{"compound": "CdGaSbSe", "space_group": "R3m", "system": "Te_Sb defect, 1-in-13 replacement", "method": "SOGGA11", "calculated widest band gap in the vicinity of the Fermi level [eV]": 0.624, "calculated HOMO-LUMO gap [eV]": 0.000}